LDA run on Cd2Pb3S5 (#139), +0.75% biaxial strain in the (100) plane finished: direction-averaged hole mass mh (harmonic mean) = 0.238 mₑ
OFR2 run on Sr2CaAl7 (P-4m2) finished: ΔHf = -0.2 eV per atom
rVV10 run on ErOF (erbium oxyfluoride) (#166) finished: volume = 13 Å³ per atom
r²SCAN+rVV10 run on 2H-WTe2 (P63/mmc), +0.75% uniaxial strain along [11-20] finished: average lateral strain = -0.140 %
AM05 run on NiFe3O6 (Cmmm), -3% uniaxial strain along [001] finished: density of electronic states g(E) within roughly 0.2 eV on either side of the Fermi level = 0.800 states/eV per atom, degree of spin polarisation around EF = 6.12 %, maximum local spin moment = 3.079 Bohr magnetons
rev-vdW-DF2 run on VHf6Sb2 (#189) finished: density of electronic states g(E) within roughly 0.2 eV on either side of the Fermi level = 0.789 states/eV per atom
GGA-PBEsol run on MoPbBa2O6 (#87) finished: ΔHf = -2.3 eV per atom
MACE-MPA-0 (machine-learned potential) run on Cu3MoTi4 (#123) finished: softest optical mode frequency at q = 0 (negative if unstable) = 78.36 cm⁻¹
GGA-PBEsol run on ZnMnAsO (P4/nmm), spins up-down-up-down finished: net magnetization = 0.0 μB/atom
GGA-PBEsol run on CrCo2Ge (Fm-3m), -4.5% biaxial strain in the (110) plane finished: net magnetization = 1.0 μB/atom
GGA-PBEsol run on ZnIn2SiO4 (#12), +4.5% biaxial strain in the (001) plane finished: 589 nm reflectivity = 48.81 %, n at 589 nm = 2.525, imaginary part of the refractive index at 589 nm = 2.703, n at 193 nm = 1.547, imaginary part of the refractive index at 193 nm = 0.900
r²SCAN run on ordered Ba0.5Sr0.5HBr2 (#1), P1 order with 67% unlike pairs finished: volume = 29 Å³ per atom